{"formula": "calcium stannate(100) surface", "sg": "Pnma", "case": "t_film = 11.4 Å", "xc": "HISS+SOC", "calculated E_g (direct) [eV]": 4.095}
{"formula": "Mg3Y2", "sg": "P4/mmm", "xc": "r²SCAN", "calculated E_gap [eV]": 0.00}